DFT results

With ωB97X-D3(BJ), we obtain for the transition state of the gas-phase protolysis MoHCp2(OH) + H2O → MoCp2(OH)2 + H2 (along the singlet reaction coordinate) an absolute value of the imaginary frequency of 1166 cm⁻¹, a length of the extra molybdenum-hydrogen bond connecting the two reaction partners of 1.89 Å, an order of the additional molybdenum-hydrogen bond between the two reacting species from Mayer analysis of 0.23 and a q_Hirshfeld (first reactant fragment) of 0.08 e. Calculations on the first-order saddle point on the gas-phase protolysis pathway from MoO(OH)Cl3 + H2O to MoO(OH)2Cl2 + HCl (along the singlet reaction coordinate) with ωB97X-D3(BJ) yield an absolute value of the imaginary frequency of 612 cm⁻¹ and a q_Hirshfeld (first reactant fragment) of 0.01 e. Calculations on the TS of the protolysis TaI5(g) + (CH3)2NNH2(g) → Ta(CH3N(CH3)NH)I4(g) + HI(g) (singlet channel, step 2 out of 2) with ωB97X-D3(BJ) yield an absolute value of the imaginary frequency of 389 cm⁻¹ and a q_Hirshfeld (first reactant fragment) of -0.24 e. With ωB97X-D3(BJ), we obtain for the transition state of the gas-phase oxidative addition NbCp(CO)3 + SiH2Cl2 → NbH(SiHCl2)Cp(CO)3 (singlet channel, step 2 out of 2) an absolute value of the imaginary frequency of 133 cm⁻¹, a length of the extra carbon-hydrogen bond connecting the two reaction partners of 1.87 Å, an order of the additional carbon-hydrogen bond between the two reacting species from Mayer analysis of 0.14, a length of the extra carbon-silicon bond connecting the two reaction partners of 2.65 Å, an order of the additional carbon-silicon bond between the two reacting species from Mayer analysis of 0.13 and a q_Hirshfeld (first reactant fragment) of 0.24 e. With ωB97X-D3(BJ), we obtain for the first-order saddle point on the gas-phase protolysis pathway from Ta(CH3)3Cl2 + N2H4 to Ta(NH2NH)(CH3)2Cl2 + CH4 (along the singlet reaction coordinate) an absolute value of the imaginary frequency of 1431 cm⁻¹, a length of the extra tantalum-hydrogen bond connecting the two reaction partners of 2.09 Å, an order of the additional tantalum-hydrogen bond between the two reacting species from Mayer analysis of 0.13 and a q_Hirshfeld (first reactant fragment) of -0.26 e. With ωB97X-D3(BJ), we obtain for the gas-phase ligand-exchange TS for SnCl2 + GeH4 → SnHCl + GeH3Cl (along the singlet reaction coordinate) an absolute value of the imaginary frequency of 347 cm⁻¹, a length of the extra tin-germanium bond connecting the two reaction partners of 3.25 Å, an order of the additional tin-germanium bond between the two reacting species from Mayer analysis of 0.20 and a q_Hirshfeld (first reactant fragment) of -0.06 e. With ωB97X-D3(BJ), we obtain for the first-order saddle point on the gas-phase protolysis pathway from SiH2I2 + CH3CH2OH to SiH2IOCH2CH3 + HI (along the singlet reaction coordinate) an absolute value of the imaginary frequency of 37 cm⁻¹ and a q_Hirshfeld (first reactant fragment) of -0.28 e. Calculations on the transition state of the gas-phase ligand exchange V(N(CH3)2)4 + Si2H6 → VH(N(CH3)2)3 + CH3N(CH3)SiH2SiH3 (doublet path) with ωB97X-D3(BJ) yield an absolute value of the imaginary frequency of 89 cm⁻¹, a length of the extra vanadium-silicon bond connecting the two reaction partners of 2.89 Å, an order of the additional vanadium-silicon bond between the two reacting species from Mayer analysis of 0.19, a q_Hirshfeld (first reactant fragment) of 0.20 e and a sum of atomic spin populations over the first reactant of 0.98. With ωB97X-D3(BJ), we obtain for the transition state of the gas-phase abstraction Ni(tmeda)Cl2 + F → Ni(CH3N(CH3)CH2CHN(CH3)CH3)Cl2 + HF (doublet path; tmeda: tetramethylethylenediamine) (remark: spin-contaminated) an absolute value of the imaginary frequency of 246 cm⁻¹, a length of the extra nickel-fluorine bond connecting the two reaction partners of 1.95 Å, an order of the additional nickel-fluorine bond between the two reacting species from Mayer analysis of 0.42, a q_Hirshfeld (first reactant fragment) of 0.33 e and a sum of atomic spin populations over the first reactant of 1.02. Calculations on the transition state of the gas-phase abstraction Rh(EtCp)(cod) + OH → Rh(cyclo[C(CHCH3)CHCHCHCH])(cod) + H2O (doublet path; cod: 1,5-cyclooctadiene) with ωB97X-D3(BJ) yield an absolute value of the imaginary frequency of 1610 cm⁻¹, a length of the extra rhodium-oxygen bond connecting the two reaction partners of 2.47 Å, an order of the additional rhodium-oxygen bond between the two reacting species from Mayer analysis of 0.32, a q_Hirshfeld (first reactant fragment) of 0.23 e and a sum of atomic spin populations over the first reactant of 0.81. With ωB97X-D3(BJ), we obtain for the transition state of the gas-phase ligand exchange Rh(C2H4)2(acac) + SiH2Cl2 → Rh(C2H4)2Cl + SiH2ClOC(CH3)(CHC(CH3)(O)) (singlet path; acac: acetylacetonate) an absolute value of the imaginary frequency of 114 cm⁻¹ and a q_Hirshfeld (first reactant fragment) of 0.26 e. Calculations on the first-order saddle point on the gas-phase protolysis pathway from GeCl(OH)3 + H2O to Ge(OH)4 + HCl (along the singlet reaction coordinate) with ωB97X-D3(BJ) yield an absolute value of the imaginary frequency of 107 cm⁻¹ and a q_Hirshfeld (first reactant fragment) of -0.22 e. Calculations on the transition state of the gas-phase protolysis BCl2NH2 + NH3 → BCl(NH2)2 + HCl (singlet path) with ωB97X-D3(BJ) yield an absolute value of the imaginary frequency of 322 cm⁻¹ and a q_Hirshfeld (first reactant fragment) of -0.34 e. With ωB97X-D3(BJ), we obtain for the transition state of the gas-phase protolysis Ru(Me-amd)2(CO)2 + HI → Ru(Me-amd)I(CO)2 + HMe-amd (singlet path, step 2 of 2; HMe-amd: N,N'-dimethylacetamidine, Me-amd: N,N'-dimethylacetamidinate) an absolute value of the imaginary frequency of 98 cm⁻¹ and a q_Hirshfeld (first reactant fragment) of 0.45 e. With ωB97X-D3(BJ), we obtain for the transition state of the gas-phase ligand exchange SiH2ClCH3 + AlH3 → SiH3Cl + AlH2(CH3) (singlet path) an absolute value of the imaginary frequency of 176 cm⁻¹, a length of the extra silicon-aluminum bond connecting the two reaction partners of 2.59 Å, an order of the additional silicon-aluminum bond between the two reacting species from Mayer analysis of 0.33 and a q_Hirshfeld (first reactant fragment) of 0.00 e. Calculations on the first-order saddle point on the gas-phase protolysis pathway from W(NH2)2Cl4 + NH3 to W(NH2)3Cl3 + HCl (singlet channel, step 2 out of 2) with ωB97X-D3(BJ) yield an absolute value of the imaginary frequency of 557 cm⁻¹ and a q_Hirshfeld (first reactant fragment) of -0.12 e.